Computed values

formula & space group & system & method & magnetization M [Bohr magnetons per atom] \\
\hline
tetragonal TlGaFe$_{6}$ & No. 123 & biaxially strained by -1.5% in the (001) plane & PBEsol & 1.75 \\